Calculated properties

With r2SCAN+U, we obtain for Br5 Li1 U1 (C2/c) a formation energy from the elements of -1.62 eV per atom.

With r²SCAN, we obtain for RbNpTaO6 (Imma) a formation energy from the elements of -2.94 eV per atom.

Calculations on tetragonal Rb2TeI6 with r2SCAN+rVV10 yield a formation energy from the elements of -0.89 eV per atom.

Calculations on LiCaLaS3 (Pnma) with r²SCAN yield a formation energy from the elements of -2.20 eV per atom.

With r2SCAN+rVV10, we obtain for Ce1 Na3 Sc3 Se8 (R-3m) a formation energy from the elements of -1.81 eV per atom.

With r²SCAN, we obtain for Ag1 La2 Ni3 Sb4 (P-4m2) a formation energy from the elements of -0.68 eV per atom.

With r²SCAN, we obtain for Mn6 Ta1 V5 (Cmmm) a formation energy from the elements of -0.16 eV per atom.

Calculations on Mg5 Pd6 Rh1 (Immm) with r²SCAN yield a formation energy from the elements of -0.59 eV per atom.